DFT results

With DFT (PBE), we obtain for HfTaCSi (R3m) (+1.2% biaxial strain in the (0001) plane) an ε_zz (z normal to the (0001) plane) of -1.618 %.
With SevenNet-0 (machine-learned potential), we obtain for V2NbN3 (P-6) a V/N of 10.4 Å³/atom.
With DFT (PBE), we obtain for MgO (Fm-3m) (+2.4% biaxial strain in the (111) plane) a lattice parameter a of 4.304 Å, a ρ of 3.360 g/cc, a mean NN distance of 2.152 Å, a minimum first-shell coordination distance d_min of Mg of 2.152 Å, a maximum first-shell bond length around magnesium of 2.152 Å and an ε_zz (z normal to the (111) plane) of -0.798 %. When unstrained MgO (B1, Fm-3m) is measured, a = 4.208 Å. When unstrained MgO (periclase, Fm-3m) is measured, the density is 3.58 g/cm³ (298 K).
With DFT (LDA), we obtain for GaAuOTe (R3m) (pressure: 2 GPa) a V/N of 17.2 Å³/atom.
Calculations on litharge (lead(II) oxide) with rev-vdW-DF2 (remark: without LO-TO splitting) yield a highest optical phonon frequency at Γ of 396 cm^-1.
With DFT (PBE), we obtain for B2S2Te (I41md) (-1.2% uniaxial strain along [110]) a V/N of 17.0 Å³/atom.
With DFT (r2SCAN), we obtain for rock-salt lithium chloride (Fm-3m) (uniaxial strain ε = +2% along [111]) (remark: doubtful) a mean NN distance of 2.570 Å, a minimum first-shell coordination distance d_min of Cl of 2.570 Å and a maximum first-shell bond length around chlorine of 2.570 Å.
With RPBE, we obtain for InSc2N3 (C2/m) a calculated energy band gap of 0.86 eV.
Calculations on ordered GaTe0.25Se0.5S0.25 (P3m1) with r²SCAN+rVV10 yield a lowest optical phonon frequency at Γ (imaginary shown as negative) of 25.16 cm^-1.
Calculations on VLi2F5 (C2/c) with DFT (r2SCAN) yield a highest spin moment of any atom of 1.870 μ_B.
Calculations on AlAuRb2F6 (Fm-3m) with SevenNet-l3i5+D3(BJ) (machine-learned potential) yield a V/N of 16.2 Å³/atom.
With DFT (PBEsol), we obtain for ordered Si0.5Ge0.5 (Pmma) a calculated energy band gap of 0.28 eV. As measured, Si0.5Ge0.5 (alloy, amorphous) has an optical gap of 1.45 eV (film, hydrogenated a-Si,Ge:H, about 50 at.% Ge, glow discharge, Tauc plot).
Calculations on SrGa2As2 (P21/c) (-3% biaxial strain in the (001) plane, other dimensions held) with TASK (remark: doubtful: the k-points may have missed a band edge, or a crossing of bands) yield a calculated energy band gap of 2.06 eV.
Calculations on Si3Ge2Sn (Imm2) (+2.4% biaxial strain in the (001) plane) with DFT (r2SCAN) yield a V/N of 23.8 Å³/atom.
With DFT (r2SCAN), we obtain for Co3Ir (R-3m) a calculated energy band gap of 0.00 eV.
Calculations on K2SeBr6 (Fm-3m) with DFT (r2SCAN) (remark: doubtful) yield a hole eff. mass (directional harmonic avg.) of 1.077 m0.
With DFT (PBEsol), we obtain for GaFe3C (Pm-3m) (spin-polarized, FM) a heat of formation of -0.14 eV/atom.
Calculations on Al2AgMg (P-6m2) (pressure: 6 GPa) with MS2 yield a near-Fermi-level density of states (DOS, window half-width ≈ 0.2 eV) of 0.423 states/eV per atom and a Fermi velocity averaged over the Fermi surface of 9.698 10⁵ m/s.
Calculations on ordered Hg0.5Zn0.5Te (P3m1) with PBE+D3 (remark: doubtful: it includes the strain energy of another functional's geometry) yield a heat of formation of -0.22 eV/atom.
With revTPSS, we obtain for AlIn3Sc2N6 (Amm2) a calculated energy band gap of 1.25 eV.
With PBE+D3(BJ), we obtain for In3GaSe2S2 (P3m1) (-2.4% biaxial strain in the (0001) plane) an ε_zz (z normal to the (0001) plane) of 1.422 %.
With DFT (PBEsol), we obtain for ZrCrCN (R3m) (under biaxial strain of -1% in the (0001) plane) (remark: not the ground state) a magnetization M of 0.52 μB per atom.
Calculations on Pb2CGe (P-4m2) with DFT (PBEsol) yield a heat of formation of 1.03 eV/atom.
Calculations on ZrTiO4 (Pmn21) (+2% uniaxial strain along [100]) with DFT (PBE) yield an energy relative to the unstrained structure of 3.249 meV/atom and a uniaxial stress (tension positive) of 2.759 GPa.